First-principles data

DFT-PBEsol predicts that ordered GaAs0.25Sb0.75 (R3m) has a lowest optical phonon at the zone centre (negative if imaginary) of 37.21 cm⁻¹. r2SCAN+D3(BJ) gives CIN (R3m) (3 GPa) a calculated band gap of 4.31 eV. MS-B86bl predicts that Ti7In (Fm-3m) (remark: doubtful: the average over energy may be far from the value at the Fermi level itself, and can even change the other way) has a density of states within about 0.2 eV of the Fermi level of 1.419 states/eV per atom. DFT-r2SCAN gives LiY2AuO2Te2 (P-4m2) (uniaxial [100] strain of +2.4%, laterally clamped) (remark: without LO-TO splitting) a highest zone-center phonon frequency of 461 cm⁻¹. DFT-r2SCAN predicts that Zr3TiCo4Si4 (I4mm) has a density of states within about 0.4 eV of the Fermi level of 0.640 states/eV per atom, a highest zone-centre vibration of the computed cell of 421.0 cm⁻¹ and an energy of mixing from ZrCoSi and TiCoSi in the P4/nmm structure of 16.02 meV/atom. DFT-PBEsol predicts that YRu2Ga2C (P4/mmm) has a lowest optical phonon at the zone centre (negative if imaginary) of 102.1 cm⁻¹. PET-OMAD-S (machine-learned potential) gives ordered CdSe0.8Te0.2 (R3m) a shear modulus (Hill average) of 14.13 GPa, a Young's modulus (Hill average) of 38.65 GPa, an elastic constant C11 of 72.25 GPa, an elastic constant C12 of 39.24 GPa, an elastic constant C13 of 34.48 GPa and an elastic constant C33 of 76.66 GPa. r2SCAN+D3(BJ)-ATM predicts that Nb2O2I3Br (P1) has a volume of 26.4 Å³ per atom. DFT-r2SCAN predicts that Ti3MoCN (Imm2) has a formation energy of -0.91 eV per atom. HSEsol predicts that fluorite-type PtSn2 (Fm-3m) has a density of states within about 0.2 eV of the Fermi level of 0.253 states/eV per atom and a mean Fermi velocity of 10.96 10⁵ m/s. r2SCAN+rVV10 gives Au2Cu2SnSb (I4mm) a density of states within about 0.2 eV of the Fermi level of 0.291 states/eV per atom. DFT-PBEsol gives LaYS2 (R3m) a volume of 22.6 Å³ per atom. mBEEF gives BaAu2Ge2 (I4/mmm) a formation energy of -0.61 eV per atom. DFT-r2SCAN predicts that EuPd2Pt2Ag (Imm2) (remark: without LO-TO splitting) has a highest zone-center phonon frequency of 261 cm⁻¹. DFT (LDA) gives SnGe5 (Imm2) ((010) plane strained biaxially by +4.5%) a volume of 25.3 Å³ per atom. DFT (LDA) predicts that LiLuPdSn (F-43m) (remark: doubtful) has a mean electronic relative permittivity of 20.41 and a long-wavelength refractive index (mean over directions) of 4.518. PET-OMat-S (machine-learned potential) predicts that MgNi2AuN (P4/mmm) has a bulk modulus of 147 GPa. SevenNet-0 (machine-learned potential) gives MgBeSnPbP2As2 (P1) a bulk modulus of 50 GPa. PET-OMAD-S (machine-learned potential) gives Ca2PBr (R-3m) (remark: without LO-TO splitting) a highest zone-center phonon frequency of 263 cm⁻¹. DFT (LDA) gives ordered Sn0.75Ge0.25S2 (C2) (remark: doubtful: it relaxed to a cell whose proportions differ from the given one's by over 8%) a mean electron effective mass of 0.25 electron masses. DFT-HSE06 gives Mo4Sn3PbO16 (R3) a highest zone-centre vibration of the computed cell of 975.4 cm⁻¹ and an energy of mixing from MoSnO4 and MoPbO4 in the P213 structure of -0.955 meV/atom. PET-MAD-S 1.6 (machine-learned potential) predicts that CuZnAs (P63mc) ((11-20) plane strained biaxially by +0.8%) has a volume of 18.1 Å³ per atom. DFT (LDA) gives TaTiMoS6 (P3m1) (remark: doubtful: it includes the strain energy of another functional's geometry) a formation energy of -1.20 eV per atom. r2SCAN+rVV10 predicts that Mg2YIn5O2 (I4/mmm) (remark: doubtful: it includes the strain energy of another functional's geometry) has a formation energy of -0.59 eV per atom.